First-principles data

When Ti diffusion along the Σ17 (530)[001] symmetric tilt grain boundary in bcc Mo is calculated with r²SCAN (remark: this method missed its lab check), the migration barrier of the pair of substitutional Ti and a vacancy on Mo sites (along [001]) is 1.79 eV, the migration barrier of the pair of substitutional Ti and a vacancy on Mo sites (along [3-50]) is 1.82 eV and the migration barrier of the Ti interstitial or interstitialcy (along [001]) is 1.25 eV.